Computed values

formula & symmetry & system & theory & remark & result \\
\hline
Ga$_{5}$Ir$_{6}$Ni & - & (001) thin film, thickness ≈ 13 Å, indexed as {110} in the underlying cubic cell, In substituted for the outermost Ga & TM & - & magnetic moment per atom 0.12 μ_B/atom \\
Mg$_{8}$Pd$_{2}$Sn$_{3}$ (1 0 0) surface & #65 & 4.3 Å thin film & HSE & - & vacuum work function 3.56 eV \\
AgAuSn$_{2}$ & #11 & - & PET-MAD-S 1.6 (machine-learned potential) & - & E$_{f}$ 0.02 eV per atom \\
L21 AlNbRu$_{2}$ & - & Pb dopant on a Nb site, 1 out of 8 & r²SCAN & - & D(E) averaged from about 0.4 eV below to about 0.4 eV above E$_{F}$ 0.263 states/eV per atom \\
Hf$_{2}$Pt$_{2}$Se$_{3}$Te$_{5}$ & #1 & vanadium dopant on a Pt site (site 2 of 2), 1 out of 4 & PBEsol+DMFT & - & maximum dynamically screened moment of a d shell in the paramagnetic state 1.704 μ_B; instantaneous d-shell moment (maximum over sites) 2.340 μ_B \\
Ga$_{4}$PtRu$_{3}$ & #166 & - & SevenNet-l3i5 (machine-learned potential) & - & softest optical mode frequency at q = 0 (negative if unstable) 68.09 cm^-1 \\
AuKTe$_{2}$ (1 0 0) surface & #127 & 12.1 Å thin film & DFT-LDA & - & ionisation energy 5.27 eV \\
SeSnTeZn & - & two-dimensional structure & r²SCAN & doubtful & CBM depth below vacuum 4.61 eV \\
CaIrP (0 0 1) surface & #198 & 6.1 Å thin film & HSE12s & - & D(E) averaged from about 0.2 eV below to about 0.2 eV above E$_{F}$ 0.469 states/eV per atom \\
Be$_{2}$MgTe$_{3}$ (0 1 0) surface & #9 & 6.3 Å thin film & GGA-PBEsol & - & E$_{surf}$ 0.44 J/m2 \\
Mo$_{2}$S$_{3}$Se$_{3}$Ta & #8 & - & OFR2 & doubtful: it includes the strain energy of another functional's geometry & energy relative to the composition-weighted average of TaMo$_{2}$Se$_{6}$ and TaMo$_{2}$S$_{6}$ in their Cm forms 1.859 meV/atom \\
Ga$_{7}$Pt$_{4}$Sr$_{3}$ & #2 & Zn dopant on a Pt site (5-fold site), 1 out of 8 & GGA-PBEsol & - & D(E) averaged from about 0.4 eV below to about 0.4 eV above E$_{F}$ 0.430 states/eV per atom \\
TiNbCo2Si2 & Cm & - & MACE-MPA-0 (machine-learned potential) & - & mean atomic volume 14.7 Å3/atom \\
Al$_{2}$InIr$_{2}$NiTi$_{3}$ (0 1 0) surface & #38 & 18.7 Å thin film & SevenNet-l3i5 (machine-learned potential) & - & E$_{surf}$ 2.08 J/m2 \\
Cu2Cr3SbS8 & R-3m & Zn substituting for Cu, 1 in 4 & DFT-LDA & doubtful: it includes the strain energy of another functional's geometry & substitution energy -0.62 eV \\
Al$_{2}$S$_{3}$Se$_{2}$ & #12 & - & r2SCAN+D3(BJ) & - & mass density 3.248 g/cm³; mean distance to the closest neighbouring atom 2.341 Å; a-axis length 12.48 Å; unit-cell parameter b 3.624 Å; cell parameter along the c axis 8.655 Å; angle β between the conventional lattice vectors a and c 126.4 ° \\
YAM (Al$_{2}$O$_{9}$Y$_{4}$) & - & - & GGA-PBEsol & - & average distance from Al to its 4 nearest neighbors 1.754 Å \\
Al$_{3}$AsGaP$_{3}$ (11$\bar{2}$0) surface & #156 & 5.8 Å thin film & HISS & - & theoretical minimum direct band gap 2.195 eV \\
AsHSr & #11 & neutral As-site vacancy, 48-atom supercell & GGA-PBEsol & - & theoretical largest energy gap near the Fermi level 0.549 eV; theoretical energy gap between occupied and unoccupied states 0.000 eV \\
FeMn$_{3}$P$_{2}$ & #6 & - & r²SCAN & doubtful & D(E) averaged from about 0.4 eV below to about 0.4 eV above E$_{F}$ 0.541 states/eV per atom; maximum spin magnetic moment on a single atom 3.559 μ_B \\
As$_{2}$In$_{3}$Sb & #164 & neutral native Sb interstitial, 24-atom supercell & HISS & - & D(E) averaged from about 0.4 eV below to about 0.4 eV above E$_{F}$ 0.238 states/eV per atom \\
AsGa$_{3}$In$_{2}$Sb$_{4}$ (1 0 0) surface & #44 & 8.7 Å thin film & r²SCAN & - & theoretical minimum direct band gap 0.818 eV \\
CsRbSbTl (0 1 0) surface & #44 & 9.3 Å thin film & GGA-PBEsol & - & ionisation energy 2.27 eV \\
MgAgZn2 & I-4m2 & (100) surface, 4.1 Å film & HSE & doubtful: it includes the strain energy of another functional's geometry & E$_{surf}$ 0.80 J/m2 \\
Ba$_{2}$La$_{4}$O$_{2}$Sb$_{3}$ (1 0 1) surface & #139 & 14.5 Å thin film & WC & - & D(E) averaged from about 0.2 eV below to about 0.2 eV above E$_{F}$ 0.580 states/eV per atom \\
MoAs2 & C2/m & (010) surface, 6.6 Å film & HSE & - & vacuum work function 4.61 eV \\
CuNi$_{2}$Zr & #139 & - & HISS & - & D(E) averaged from about 0.4 eV below to about 0.4 eV above E$_{F}$ 0.303 states/eV per atom \\
Co$_{6}$MnP$_{4}$ & #187 & Ni dopant on a Co site (11-fold site), 8.33% Ni-doped & r²SCAN & - & D(E) averaged from about 0.4 eV below to about 0.4 eV above E$_{F}$ 0.480 states/eV per atom; degree of spin polarisation around E$_{F}$ -23.07 %; total spin moment m$_{s}$ of the cell 9.241 μ_B; maximum spin magnetic moment on a single atom 3.962 μ_B \\
Cl$_{6}$K$_{2}$S (0 0 1) surface & #12 & 11.1 Å thin film & PBEsol+D3 & - & ionisation energy 6.44 eV \\
Te (0 0 1) surface & #221 & 16.2 Å thin film & mBEEF & - & E$_{surf}$ 0.16 J/m2 \\
Co$_{2}$Fe$_{4}$Ni$_{5}$Pt$_{5}$ & #38 & - & GGA-PBEsol & - & D(E) averaged from about 0.4 eV below to about 0.4 eV above E$_{F}$ 0.868 states/eV per atom; degree of spin polarisation around E$_{F}$ -48.05 %; maximum spin magnetic moment on a single atom 2.986 μ_B \\
HfOsP & P31m & S substituting for P (next to 6 Hf and 3 Os), 1 in 9 & r²SCAN & - & D(E) averaged from about 0.4 eV below to about 0.4 eV above E$_{F}$ 0.404 states/eV per atom \\